Computed values

| crystal | space group | case | method | remark | result |
|---|---|---|---|---|---|
| Nb3S4 | P63/m | Te incorporated on the S sublattice (6-fold site), 1 out of 16 | DFT-LDA | - | DOS near EF (about ±0.4 eV) 0.464 states/eV per atom |
| Ir4Co8NiPt | C2 | - | GGA-PBEsol | doubtful: it relaxed to a cell whose proportions differ from the given one's by over 8% | cell volume per atom 12 Å³ per atom |
| ScInGa2O6 | Imm2 | - | r²SCAN+D3(BJ) | - | calculated energy gap 3.0 eV |
| TaNbGe4 (110) | C2/m | 9.4 Å thin film | GGA-PBEsol | - | E_surf 1.9 J m⁻² |